First-principles data

compound	symmetry	case	functional	remark	result
TiClF	P6₃/mmc	-	SCAN	doubtful: it includes the strain energy of another functional's geometry	formation enthalpy -2.13 eV/atom
MoTe₂	-	nanosheet, 180°-twisted bilayer, Te-on-Te stacking	r2SCAN+rVV10	-	CBM depth below vacuum 3.87 eV
Ni2SnBi	P-3m1	4 + 4 superlattice	r2SCAN	-	V/N 18.1 Å³ per atom
Mg₃Sb₂As₂P₂	Cmm2	1:1 superlattice	r2SCAN	-	V/N 26.7 Å³ per atom
V₃Mn₃Sn₂	P6̄m2	-	PW91	-	mean density of states in a window of roughly ±0.4 eV centred on E_F 0.884 states/eV per atom; spin polarization ratio near the Fermi energy 8.20 %; largest on-site spin moment 1.506 μB
TaS2	-	sheet	r2SCAN+D3(BJ)	-	a 3.374 Å; mean nearest-neighbour (NN) spacing 2.468 Å; distance between the outermost atomic planes 3.031 Å
WS₂	-	nanosheet, bilayer, parallel stacking, S over W	SCAN	doubtful	CBM depth below vacuum 4.02 eV
ordered Si₀.₅Ge₀.₅Te₀.₅S₁.₅	P2	2:2 superlattice	PET-MAD-S 1.6+D3(BJ) (machine-learned potential)	-	bulk modulus K 27 GPa
zinc-blende Si₀.₅Ge₀.₅	F4̄3m	1:1 superlattice	GFN1-xTB (tight binding)	-	G_VRH 39.30 GPa; polycrystalline Young's modulus (Hill) 100.6 GPa
ordered W₀.₅Mo₀.₅STe	P3m1	-	rev-vdW-DF2	-	orientationally averaged effective hole mass (harmonic average) 0.941 m₀
ordered Na₀.₅Li₀.₅Ti₂O₃	P3̄m1	2:2 superlattice	revPBE	doubtful: it includes the strain energy of another functional's geometry	formation enthalpy -2.31 eV/atom
ordered Hf₁.₅Zr₁.₅CN	Pm	1:1 superlattice	r2SCAN	-	mean density of states in a window of roughly ±0.4 eV centred on E_F 0.448 states/eV per atom
fcc Ag	-	-	LDA	doubtful	mean density of states in a window of roughly ±0.4 eV centred on E_F 0.256 states/eV per atom
CuGaO2	P3m1	-	LDA	-	formation enthalpy -1.31 eV/atom
Zn4P2IBr	P3m1	2 + 2 superlattice	PET-OMat-S+D3(BJ) (machine-learned potential)	-	formation enthalpy -0.38 eV/atom
ordered In₀.₅Ga₀.₅P₀.₅Sb₀.₂₅As₀.₂₅	P3m1	2:2 superlattice	PBEsol	-	D_calc 5.123 g/cc; mean nearest-neighbour (NN) spacing 2.493 Å; a 4.136 Å; unit-cell parameter c 27.46 Å; average nearest-neighbor distance around As (CN = 4) 2.547 Å; average nearest-neighbor distance around Sb (CN = 4) 2.669 Å